- AuAlOSe in #129: HSE06 (remark: doubtful: it includes the strain energy of another functional's geometry) formation energy per atom -0.9 eV atom⁻¹
- SmSF in #129: SevenNet-l3i5 (machine-learned potential) formation energy per atom -3.0 eV atom⁻¹
- Au₃AgIn₃Sb₂ in #119, -1% (110) biaxial strain: MGGAC near-Fermi-level density of states (DOS, window half-width ≈ 0.2 eV) 0.267 states/eV per atom
- MgGeO₂ in #107: MACE-MPA-0+D3(BJ) (machine-learned potential) average volume per atom 16 A^3/atom
- TlZn₂I₅ in #5, at the lattice parameters of CsZn₂I₅: HSE06 calculated smallest valence-to-conduction band gap at the same k-point 4.064 eV
- Sc₃PO₂ in #15: PBEsol near-Fermi-level density of states (DOS, window half-width ≈ 0.4 eV) 0.395 states/eV per atom
- La₄ZrN₅ in #87: WC near-Fermi-level density of states (DOS, window half-width ≈ 0.2 eV) 0.207 states/eV per atom
- Ag₂CuIn in #156: SCAN (remark: doubtful) near-Fermi-level density of states (DOS, window half-width ≈ 0.2 eV) 0.259 states/eV per atom
- Lu₂Pd₅B₄ in #69: HSEsol+SOC average volume per atom 13 A^3/atom
- NbCr3Al2C2 in P3m1, -2% biaxial strain in the (0001) plane: PBEsol strain energy 11.47 meV atom⁻¹, half-trace of the in-plane stress tensor (compression negative) -8.001 GPa
- Au₂CuSn₄ in #166, at the lattice parameters of Au₂AgSn₄: r²SCAN+SOC near-Fermi-level density of states (DOS, window half-width ≈ 0.2 eV) 0.396 states/eV per atom
- ScAl₂Ga₂N₅ in #44: PET-OMAD-S (machine-learned potential) lowest optical-branch frequency at the BZ center (negative for an imaginary mode) 110.5 cm^-1
- CoCu₈ in #139: PBEsol formation energy per atom 0.1 eV atom⁻¹
- Ti₂Ta₂Nb₂C₃ in #12, -0.75% (001) biaxial strain: PBEsol near-Fermi-level density of states (DOS, window half-width ≈ 0.2 eV) 0.442 states/eV per atom, strain energy 1.984 meV atom⁻¹, half-trace of the in-plane stress tensor (compression negative) -3.110 GPa
- TaCo₅ in #189, at the lattice parameters of TaCu₅: PBEsol near-Fermi-level density of states (DOS, window half-width ≈ 0.2 eV) 1.241 states/eV per atom, spin polarization P close to the Fermi level -41.86 %, largest atomic spin magnetic moment 1.121 Bohr magnetons
- ZnAc₂O₄ in #139, -0.5% (001) biaxial strain: PBEsol calculated smallest valence-to-conduction band gap at the same k-point 2.860 eV
- MnP-type PdSi in #62: rev-vdW-DF2 near-Fermi-level density of states (DOS, window half-width ≈ 0.2 eV) 0.246 states/eV per atom
- CsSrBi in #129, pressure: 2 GPa: mBJ strong-absorption edge at α = 10 × 10⁴ cm⁻¹ 2.428 eV, reflectivity R(λ = 589 nm) 26.81 %, refractive index n (λ = 589 nm) 3.147, imaginary refractive index (589 nm) 0.034, refractive index n (λ = 193 nm) 0.902, imaginary refractive index (193 nm) 1.171
- TaCr2BC in Pmc21, on the lattice of TaMo2BC: LDA near-Fermi-level density of states (DOS, window half-width ≈ 0.2 eV) 0.949 states/eV per atom, largest atomic spin magnetic moment 0.000 Bohr magnetons, spin polarization P close to the Fermi level 0.78 %
- LiUO₃ in #167: r2SCAN polycrystalline shear modulus in the Voigt-Reuss-Hill approximation 60.19 GPa, E_Hill 156.6 GPa, c11 210.4 GPa, c12 91.84 GPa, c13 97.77 GPa, c33 185.0 GPa
- Mg2InAl2 in P2/m: PBEsol avg. NN distance at the In site (12 neighbors) 3.131 Å
- C₂H₉N₄S₄P in #9: HISS calculated smallest valence-to-conduction band gap at the same k-point 4.438 eV, harmonic mean of the directional hole effective masses 2.114 m_0
- NpH₂ in #225, +2.4% (001) biaxial strain: r2SCAN (remark: not the ground state; doubtful: the cells may be in different spin or electronic states, so their differences needn't come from the stated change) strain energy -0.334 meV atom⁻¹, half-trace of the in-plane stress tensor (compression negative) 1.320 GPa
- SrPb₂Te₃ in #71: PET-OMat-S (machine-learned potential) incompressibility 36 GPa
- ScIrRh₂ in #123: r2SCAN average volume per atom 15 A^3/atom
- PS2 in P-3m1: r²SCAN+rVV10 near-Fermi-level density of states (DOS, window half-width ≈ 0.2 eV) 0.348 states/eV per atom, average band velocity magnitude at EF 6.141 10⁵ m/s
- FeB in #62, FM: BLYP calculated band-gap energy 0.0 eV; vs measured: FeB (Pnma): band gap = 0 eV (a metal, no gap)
- GdAgOSe in #129, +3% (001) biaxial strain: PBEsol+SOC net magnetic moment μ 1.7 μ_B/atom
- Mn₂SSe₂ in #166: rev-vdW-DF2 average volume per atom 18 A^3/atom
- W2S3Se in R3m, -3.6% biaxial strain in the (0001) plane: rVV10 average volume per atom 18 A^3/atom
- SbNi₂GaO₆ in #146: CAM-B3LYP average volume per atom 10 A^3/atom
- Ru6Co in R-3m, at 1.5 GPa: r2SCAN net magnetic moment μ 0.5 μ_B/atom